First-principles data

| Formula | System | Functional | Remark | ΔE_seg for the most stable segregation site, bulk Ru substitutional reference (negative = attractive) [eV] |
|---|---|---|---|---|
| chromium at the (20-21)[1-210] symmetric tilt grain boundary in hcp ruthenium | 1 solute atom per 0.72 nm² | RPBE | the same calculation in r2SCAN missed its lab check | 0.01 |